Calculated properties

platinum at the coincidence-lattice interface of molybdenum (110) with the (0001) face of β-phase Si3N4, 1 solute per 1.05 nm², 15:2 surface unit cell match, twist angle 19.5°, Si3N4 strain 3.6% and 1.5%
functional: DFT (r2SCAN)
remark: not checked against measurements; an idealized interface, with no sites tried inside the Si3N4
segregation energy from a substitutional site in bulk Mo (negative if bound) (most stable site): -1.98 eV

Mg at the Mo(110)/TaN(0001) coincidence interface with N-terminated WC-type TaN, on the most loosely packed Mo site, 1.05 nm²/solute, 15:14 matched surface cells, rotated 0.4°, TaN strained by 1.4%/-0.7%
functional: DFT (r2SCAN)
remark: not checked against measurements; an idealized interface, with no sites tried inside the TaN
segregation energy from a substitutional site in bulk Mo (negative if bound): -0.02 eV

Cr at the bcc-Mo Σ17 (530)[001] symmetric tilt grain boundary, Mo substitutional site, 3.6 Å off the boundary plane, 1 solute/0.87 nm²
functional: DFT (r2SCAN)
remark: this method missed its lab check
segregation energy from a substitutional site in bulk Mo (negative if bound): -0.10 eV

Ti at the coincidence interface of Mo(001) with TiN(001), substituting for Mo 1.2 Å from the interface plane, one solute atom per 0.79 nm², matched at 8:9 surface cells, rotated by 45°, TiN strained by -0.7% and -0.7%
functional: DFT (r2SCAN)
remark: not checked against measurements; an idealized interface, with no sites tried inside the TiN
segregation energy from a substitutional site in bulk Mo (negative if bound): -0.01 eV

manganese at the coincidence interface joining Mo(110) to a graphene bilayer, area per solute 1.12 nm², commensurate at 16:22 surface cells, twist angle of 6.2°, in-plane strains of -0.1% and -2.6% in the graphene
functional: rev-vdW-DF2
remark: not checked against measurements; an idealized interface, with no sites tried inside the graphene
segregation energy from a substitutional site in bulk Mo (negative if bound) (most stable site): -0.40 eV

Cu at the Mo(110)/N-terminated wurtzite AlN(000-1) coincidence interface, substituting on the most compressed Mo site, one solute atom per 0.84 nm², matched at 6:5 surface cells, rotated by 19.5°, AlN strained by 1.4% and -0.6%
functional: DFT (r2SCAN)
remark: not checked against measurements; an idealized interface, with no sites tried inside the AlN
segregation energy from a substitutional site in bulk Mo (negative if bound): -0.82 eV

interfacial Sn at coincident Mo(110)/Ti(0001), 1 solute per 1.05 nm², 15:14 surface unit cell match, twist angle 0.4°, Ti strain 1.4% and -0.6%
functional: DFT (r2SCAN)
remark: not checked against measurements; an idealized interface, with no sites tried inside the Ti; the partner has distorted; a lower, rearranged form isn't counted
segregation energy from a substitutional site in bulk Mo (negative if bound) (most stable site): -0.64 eV